Simulation summary

Crystal  Symmetry  Case  Method  Remark  κ_lat(200 K) [W/m-K]  κ_lat(400 K) [W/m-K]  κ_lat(600 K) [W/m-K]
GaP  -  point defect W_{Ga}, defect density 1e20 cm-3, +1 charge state, 2 unpaired spins, electron-phonon scattering not included  PBEsol (partly with r2SCAN force constants) + T-matrix and Boltzmann transport  the same calculation in r2SCAN missed its lab check on dopants that give free carriers; the defect's scattering is probably a little low; leaves out scattering by the defect's spin or reorientation; from a small supercell, whose images affect the defect strongly  46.7  26.6  19.2
4H-SiC  P63mc  W on Si's site, 4H polytype, quasi-cubic (k) Si site, charge +2, no free-carrier scattering, 1e20 defects/cm³, averaged over directions  HSE06 (partly with r2SCAN force constants) + T-matrix and Boltzmann transport  the same calculation in r2SCAN missed its lab check on dopants that give free carriers; the defect's scattering is probably a little low; from a small supercell, whose images affect the defect strongly  177  106  79.0